{"compound": "non-crystalline In–Ga–Zn oxide with [In]:[Ga]:[Zn] = 1:3:6", "system": "O atom (bonded to 1 Ga and 3 Zn; 3.64 Å from the defect) at an O vacancy holding one H (charge +1; as H on metal; the missing O was bonded to 1 Ga and 3 Zn; nearest metals Ga at 1.8 Å, Zn at 2.0 Å, Zn at 2.3 Å, Zn at 2.8 Å and Ga at 3.4 Å)", "method": "r2SCAN", "remark": "such values missed their lab check; a learned potential made the glass; the sign means little, as η is near 1", "C_Q (e²qQ/h) of ¹⁷O [MHz]": -2.03, "η (EFG)": 0.90}
{"compound": "Ru(0001)-(1×1)-H with H in all fcc hollows", "system": "O atom (in a molecule with no bond to the surface; bonded to C and Hf; O-C 1.39 Å, O-Hf 1.90 Å) of intact adsorbed Hf(OMe)4, adsorbed at a surface density of 0.99 × 10¹⁴ per cm²", "method": "RPBE ΔSCF on r²SCAN+rVV10 geometries", "remark": "its lab check passed, but had no case like this; the hole is probably overscreened in this small cell", "BE(O 1s) relative to the Fermi edge with single-line experimental calibration [eV]": 532.27}
{"compound": "Si–N bond cleavage in Si(NH2)3-NHBH2 (a cluster model of SiBN) by HF2⁻ in aqueous solution", "system": "plus 3 explicit H2O, etchant conc. 1 M, proceeding associatively", "method": "r²SCAN-D4/SMD//B3LYP-D4", "remark": "this method missed its lab check", "Gibbs free energy of the first transition state (Si-F bond formation and H transfer) relative to the separated reactants at 25 °C [kJ/mol]": 48.3, "Gibbs energy of the addition intermediate at 25 °C measured from the isolated reactants [kJ/mol]": 41.8, "ΔG(TS2, Si–N cleavage + H transfer) vs. separated reactants at 25 °C [kJ/mol]": 48.1}
{"compound": "LiF(100)", "system": "ligand transfer F* + HfCl4 → Cl* + HfFCl3, which hands Cl to a top Li atom (originally bonded to 5 F), A = 1.18 nm² per surface cell", "method": "RPBE//r²SCAN+rVV10", "remark": "r2SCAN+rVV10 missed its lab check on barriers; no saddle was found", "Ea from the adsorbed state [eV]": 0.18}
{"compound": "MgZn7Se8", "space_group": "F-43m", "system": "Au on Mg's site, an ordered alloy, in the growth that favours it most, with chemical potentials relative to the elements of 0 eV for Au and -2.68 eV for Mg", "method": "r²SCAN with HSE06 band edges + a polaron self-interaction correction", "remark": "not checked against measurements", "E_form at the VBM (q = 0) [eV]": 1.08}
{"compound": "the reaction Ir(CH2CHCH2)3* → Ir(CH2CHCH2)2* + CH2CHCH2* on Ir(211) precovered with 7.7 CO per nm²", "system": "1.82 nm² cell", "method": "optB88-vdW//rev-vdW-DF2", "remark": "the same calculation in rev-vdW-DF2 missed its lab check on clean surfaces' barriers", "barrier height from the adsorbed reactant to the transition state [eV]": 0.43, "coverage-induced shift of the transition-state energy from its clean-surface value, both relative to the gas phase [eV]": 2.97}
{"compound": "single Bi adatom on clean NiSi(010) (Pnma setting with b as the shortest axis)", "method": "transition-state theory on r²SCAN+rVV10", "remark": "this method missed its lab check on barriers; probably depends on the cell's size; the thin slab distorts; the surface is metastable, as it has a lower form", "single-path hopping rate in the most favorable direction at 25 °C [s⁻¹]": 36000, "single-path hopping rate in the most favorable direction at 100 °C [s⁻¹]": 1.2e+06, "single-path hopping rate in the most favorable direction at 250 °C [s⁻¹]": 6.5e+07, "single-path hopping rate in the most favorable direction at 400 °C [s⁻¹]": 6e+08}
{"compound": "fluorinated rutile SnO2(110) (9.3 F/nm²)", "system": "reaction Sn* + 4 F* + 4 HNMe2(g) → Sn vacancy + Sn(NMe2)4(g) + 4 HF(g) at a top Sn atom (originally bonded to 5 O and 1 F), A = 1.29 nm² per surface cell", "method": "RPBE//r²SCAN+rVV10", "remark": "r2SCAN+rVV10 missed its lab check on which materials etch; sensitive to the slab's thickness", "overall reaction energy per removed atom [eV]": 5.62}
{"compound": "amorphous Si2N2O surface with 1.7 NH2/nm², 3.4 OH/nm² and 3.4 NH/nm²", "system": "etch step (*O)Si(OH)3 + H2O(g) → *OH + Si(OH)4(g) (H2O breaking the last Si-O back bond; once the site has reacted with 2 H2O), four-coordinate Si site, Si-O = 1.62/1.63/1.63/1.68 Å in the initial state, 1.68 Å bond dissociates, 1.18 nm² periodic cell", "method": "r²SCAN+rVV10", "remark": "one patch of a glass that a learned potential made; one site of one small amorphous model; the surface is metastable, as it has a lower form", "calculated band gap of the thin slab before the reaction step, including surface states [eV]": 4.36, "calculated electronic band gap of the thin slab in the transition structure, with surface states included [eV]": 4.24}
{"compound": "the aqueous cleavage of the Si-O bond of SiF3-OTi(OH)3 (a cluster model of a silicate of Ti) by water (helped by H3PO4)", "system": "3 further explicit waters, etchant at 1 mol/L, associative path", "method": "B3LYP-D4/C-PCM", "remark": "this method missed its lab check; the metal has fewer neighbors than in many solids, so may react far more easily than its film; the metal may hold too few waters; forms with a further bridge, which can be much lower, were left out", "free energy difference at 25 °C between the two points that fix the ωB97M-V barrier (upper minus lower) [kJ/mol]": 61.0}
{"compound": "N diffusion along the Σ17 (530)[001] symmetric tilt grain boundary in bcc Mo", "method": "r2SCAN", "remark": "this method missed its lab check", "interstitial N Em ∥ [001] [eV]": 1.31, "interstitial N Em ∥ [3-50] [eV]": 1.31}
{"compound": "initially clean Cu(111) surface with H at a coverage of 18.2 × 10¹⁴ cm⁻²", "system": "recoil ejection of CuH from the surface, CuH kicked as a unit along the outward surface normal, shared ligands included, bound by 9 Cu-Cu, 2 Cu-H and 2 H-Cu bonds, Cu 0.85 Å below the topmost atom, 0.66 nm² supercell, T = 0 K", "method": "r2SCAN", "remark": "this method missed its lab check on differences between elements' cohesive energies", "energy to remove a neutral CuH fragment to infinity without any relaxation [eV]": 4.85}
{"compound": "an NbOI2-type monolayer of HfOBr2", "system": "relaxed from a polar start", "method": "r²SCAN+rVV10", "remark": "this method missed its lab check; it has no polar well; another form is lower than the polar one", "polar metal displacement dM along the metal–oxygen chain [Å]": 0.000}
{"compound": "a bilayer of GaSe-type GaInSe2 (Se-In-Ga-Se from the bottom) on ZrSe2 midway between AbC AccA and AbC BaaB stacking", "system": "sites lettered from the bottom, anions in capitals, strained to a common lattice", "method": "rev-vdW-DF2", "remark": "not checked against measurements; sensitive to the choice of valence shells", "energy relative to AbC AccA stacking [meV per unit cell]": 21.99, "vertical distance between the nearest atomic planes of adjacent layers [Å]": 3.179}
{"compound": "monoclinic HfO2", "space_group": "No. 14", "system": "Nb–Zr complex (NbHf–ZrHf), charge 0, spin 1/2, about C1 symmetry, nucleus: Nb with 7 O at 2.00 to 2.26 Å, part of the defect and with the most spin", "method": "HSE06", "remark": "transition-metal guests' couplings missed their lab check; much of the isotropic part may be the PAW potential's error; the PAW potential put a test molecule's isotropic part far off; the orbital term is left out, and may be large", "smallest-magnitude principal value of the ⁹³Nb hyperfine tensor [MHz]": -34.0, "principal component of A(⁹³Nb) with the second-largest absolute value [MHz]": -304, "⁹³Nb HFC principal value (largest in magnitude) [MHz]": -412, "A_iso,core(⁹³Nb) [MHz]": -49.7}
{"compound": "amorphous In-Ga-O with In:Ga = 1:1", "system": "In atom (bonded to 6 O; 3.94 Å from the defect) at interstitial H (charge -1; as a hydroxyl; nearest metals In at 2.5 Å, In at 2.5 Å, In at 2.6 Å, In at 2.8 Å and Ga at 3.0 Å)", "method": "LAK on r²SCAN geometries", "remark": "such values missed their lab check, which had only other elements; a learned potential made the glass; metals trap two of the electrons, and in HSE06 such forms are almost never as stable as charge +1; includes a lasting rearrangement of the glass; the sign means little, as η is near 1", "indium-115 quadrupolar coupling C_Q [MHz]": -108}
{"compound": "hydroxylated monoclinic ZrO2(-111) surface bearing 4.5 bridging OH per nm²", "system": "reaction O-H* + (O)2Zr(NEtMe)2* → (O)3Zr(NEtMe)* + HNEtMe (later ligand exchange; following O-H* + Zr(NEtMe)4 → O-Zr(NEtMe)3* + HNEtMe and then O-H* + O-Zr(NEtMe)3* → (O)2Zr(NEtMe)2* + HNEtMe; the grafted Zr is bonded to four O of the surface), lateral cell size 1.33 nm²", "method": "r²SCAN+rVV10", "remark": "this method missed its lab check on barriers; may be largely strain", "forward barrier relative to an intermediate [eV]": 0.69, "E(TS) − E(adsorbed products) [eV]": 0.48}
{"compound": "vitreous HfSiO4", "system": "reaction Si-O + H2S → Si-SH + H-O of one molecule with one Si-O bond, one 1.61 Å Si–O bond picked for a low transition state and a low product, attacked Si bonded to 4 O, leaving O bonded to 1 Si and 1 Hf at 137° to the bond", "method": "PBE0-D3(BJ) on r²SCAN+rVV10 geometries", "remark": "the same calculation in r2SCAN+rVV10 missed its lab check on reaction energies; a learned potential made the glass; other bonds change too; the search is unsure in glasses with a metal; the attacked bond doesn't fully break", "E(product) − E(empty glass) − E(free molecule) [eV]": -0.10}
{"compound": "aqueous cleavage of the B-O bond of B(OH)2-OPO(OH)2 (a cluster model of borophosphosilicate glass) by water (helped by H3PO4)", "system": "plus 3 explicit H2O, etchant conc. 1 M, proceeding associatively", "method": "r²SCAN-D4/SMD//B3LYP-D4", "remark": "this method missed its lab check", "Gibbs free energy of activation ΔG‡ at 25 °C for the greatest climb from the reactants or any previously reached minimum [kJ/mol]": 32.4, "log₁₀(k_TST/s⁻¹) per bond (25 °C, [etchant] = 1 M)": 7.1}
{"compound": "non-crystalline In–Ga–Zn oxide with [In]:[Ga]:[Zn] = 3:2:1", "system": "In atom (bonded to 5 O; 3.79 Å from the defect) at an O vacancy (charge +2; the missing O was bonded to 2 In and 1 Ga; nearest metals Ga at 2.1 Å, In at 2.4 Å, In at 2.4 Å, In at 3.5 Å and Ga at 3.7 Å)", "method": "LAK on r²SCAN geometries", "remark": "such values missed their lab check, which had only other elements; a learned potential made the glass", "indium-115 quadrupolar coupling C_Q [MHz]": 259}
{"compound": "reaction Rh(acac)(CO)2* → Rh(CO)2* + acac* on Rh(211) precovered with 1.7 acac per nm²", "system": "1.78 nm² cell, acac: acetylacetonate", "method": "harmonic transition-state theory on rev-vdW-DF2", "remark": "this method missed its lab check on clean surfaces' barriers; may be too fast, as any rise to the separated fragments isn't counted", "base-10 logarithm of the forward reaction rate constant in s⁻¹ at 200 °C": 6.7, "base-10 logarithm of the forward reaction rate constant in s⁻¹ at 300 °C": 7.6, "base-10 logarithm of the forward reaction rate constant in s⁻¹ at 400 °C": 8.2}
{"compound": "amorphous SiO2 sandwiched between W(110) electrodes with 1.8 additional O atoms/nm²", "system": "O atom (bonded to 2 Si at 1.63 Å and 1 La at 2.71 Å; bonded to the added La; 4.5 Å into the amorphous SiO2 from the electrode's outer plane) at La on Si's site (3.0 Å into the amorphous SiO2 from the electrode's outer plane) in a stack", "method": "PBEsol ΔSCF on r²SCAN geometries", "remark": "atoms' shifts narrowly missed their lab check; one small model of the interface; the stack has a lower, rebuilt form; includes a wider rearrangement of the stack; atoms move off their sites; the oxide's binding energies are probably too high", "O 1s CEBE (zero at EF, scale calibrated to one measured line) [eV]": 533.49}
{"compound": "an extra Rh atom in amorphous Nb2O5", "system": "mean over cells' lowest sites", "method": "PBEsol on r²SCAN geometries", "remark": "not checked against measurements; a learned potential made the glass", "transition level ε(3+/+) measured from the VBM [eV]": 1.83, "transition level ε(+/−) measured from the VBM [eV]": 2.44}
{"compound": "P21/c ZrO2 co-doped with 3.12% V on the cation sublattice and 1.56% N on the anion sublattice", "system": "zero external stress, random alloy modelled by one Zr31VO63N SQS", "method": "r²SCAN+rVV10", "mean static dielectric constant at fixed strain": 20.4, "lowest principal static dielectric constant at constant strain": 16.9, "median principal value of the static relative permittivity tensor, constant strain": 21.6, "maximum principal value of the clamped static dielectric tensor (constant strain)": 22.6}
{"compound": "amorphous In-Ga oxide (In:Ga = 3:1)", "system": "In atom (bonded to 5 O; 2.69 Å from the defect) at interstitial H (charge +1; as a hydroxyl; nearest metals Ga at 2.4 Å, In at 2.6 Å, In at 2.7 Å, In at 3.4 Å and In at 3.6 Å)", "method": "r2SCAN", "remark": "not checked against measurements; a learned potential made the glass; without the cell's charged background, about 0.2 eV higher per unit of positive charge; with the core hole its sign may differ", "In 1s binding energy shift without final-state effects, relative to the In average in the defect-free film [eV]": 0.55, "initial-state contribution to the In 1s binding energy shift, referenced to the same atom with no defect present [eV]": 0.52}
{"compound": "Zn2SnO4 (P4122) with Mo replacing 12.5% of the Zn atoms, i.e. 3.1×10²¹ Mo atoms per cm³", "system": "periodic neutral impurity centers, 6 O in the first coordination shell, pristine r2SCAN lattice vectors, non-SOC calculation", "method": "LAK on r²SCAN geometries", "remark": "not checked against measurements", "net magnetic moment per dopant [Bohr magnetons]": 3, "μ(Mo) [Bohr magnetons]": 2.52, "magnetic moment on the neighbours of Mo [Bohr magnetons]": 0.16}
{"compound": "non-crystalline In–Ga–Zn oxide with [In]:[Ga]:[Zn] = 2:3:1", "system": "O atom (neighbours Ga at 1.90 Å (which has 5 O), Ga at 2.01 Å (5 O), In at 2.17 Å (6 O), Ga at 2.19 Å (5 O); 2.4 Å from the defect) at an O vacancy (charge +2; the missing O was bonded to 1 In and 2 Ga; nearest metals In at 2.1 Å, Ga at 2.3 Å, Ga at 2.5 Å, Ga at 2.6 Å and Ga at 3.5 Å)", "method": "r²SCAN with a full core hole", "remark": "such values missed their lab check; a learned potential made the glass", "change in oxygen K-edge X-ray absorption onset energy from that of the same atom without the defect [eV]": -0.35, "ΔE_centroid (O K-edge XAS, relative to the same atom without the defect) [eV]": 0.13}
{"compound": "adsorbed CoCl on CoSi(100) (mixed Co/Si termination, N(CH3)2 precoverage 3.4 nm⁻²)", "system": "lateral cell area: 1.17 nm²", "method": "r²SCAN+rVV10//rev-vdW-DF2", "remark": "the same calculation in rev-vdW-DF2 missed its lab check on clean surfaces; the energy of spin polarization is rev-vdW-DF2's; the slab's lower magnetic state isn't used", "adsorption energy penalty vs. the clean surface (positive = weaker binding) [eV]": -0.46}
{"compound": "diamond (C)", "system": "N interstitial (N_i), spin magnetic moments of 1 and 0 μB in charge states 0 and -1, respectively", "method": "HISS", "remark": "this method missed its lab check", "transition level ε(0/−) measured from the VBM [eV]": 4.59, "transition level ε(0/−) measured down from the CBM [eV]": 1.43}
{"compound": "low-cristobalite SiO2(101) with surface fluorine at an areal density of 4.9 nm⁻²", "system": "C atom (in C2H6N; bonded to 3 H and N; one of 2 alike) of reacted ZrCp(NMe2)3 (split into C9H17FN2Zr (with F from the slab, with no bond to the surface) and C2H6N (on Si)), adsorbed at a surface density of 0.61 × 10¹⁴ per cm²", "method": "PBEsol ΔSCF on r²SCAN+rVV10 geometries", "remark": "not checked against measurements; other products may be lower", "C 1s CLS w.r.t. C coordinated to 3 H and 1 N in the free CpZr(NMe2)3 molecule [eV]": 0.36}
{"compound": "rutile GeO2", "space_group": "No. 136", "system": "Co at the Ge position (CoGe), charge -2, spin 3/2, about D2h symmetry, nucleus: O with 3 Ge at 1.86 to 1.90 Å, 4.38 Å from the atom with the most spin, mean of 2 alike", "method": "HSE06", "¹⁷O isotropic hyperfine coupling constant [MHz]": -2.81, "uniaxial hyperfine constant b of the oxygen-17 nucleus (A∥ = a + 2b) [MHz]": -0.24, "¹⁷O nuclear quadrupole coupling e²Qq/h [MHz]": 7.55, "quadrupole asymmetry parameter": 0.10, "net unpaired spin inside the atomic Voronoi polyhedron [electrons]": 0.003, "local s-channel spin population (PAW-sphere projection) [electrons]": 0.001}
{"compound": "amorphous Ta2O5 with a surface OH concentration of 4.7 per nm²", "system": "reaction O-AlMe(OiPr)* + H2O → O-Al(OH)(OiPr)* + CH4 (co-reactant's ligand exchange; following O-H* + AlMe2(OiPr) → O-AlMe(OiPr)* + CH4; the grafted Al is bonded to one O and one OH of the surface), lateral cell area of 1.27 nm²", "method": "ωB97M-V//r²SCAN+rVV10", "remark": "r2SCAN+rVV10 missed its lab check on barriers; one patch of a glass that a learned potential made", "Ea from the adsorbed state [eV]": 1.06, "ΔETS with reactants at infinite separation as reference [eV]": 0.43, "reverse barrier relative to an intermediate state [eV]": 2.10}